Simulation summary

amorphous In-Zn oxide (In:Zn = 1:5), Zn atom (bonded to 4 O at 1.88 to 2.08 Å), defect-free, quenched sample 3 by r2SCAN with semicore states (remark: such values missed their lab check; a learned potential made the glass) -> ⁶⁷Zn quadrupolar coupling constant C_Q 50.6 MHz